| crystal | space group | case | functional | remark | result |
|---|---|---|---|---|---|
| tetragonal Ta<sub>8</sub>V | I4/mmm | (100) surface plane, thickness t = 9.7 Å | HISS | doubtful: it includes the strain energy of another functional's geometry | γ<sub>surf</sub> 2.51 J/m² |
| monoclinic BaPdO<sub>3</sub> | C2/m | (100) surface plane, thickness t = 4.9 Å | r2SCAN+rVV10 | - | γ<sub>surf</sub> 0.74 J/m² |
| Mg2YPd5 | I4/mmm | Zn substituting for Mg, 1 in 8 | PBEsol | - | energy of substitution 0.13 eV |
| Al2AsSb | P3m1 | neutral As vacancy (site 1 of 2), 32-atom cell | HSE06 | doubtful | cell spin magnetic moment 0.500 μB; largest on-site spin moment 0.058 μB |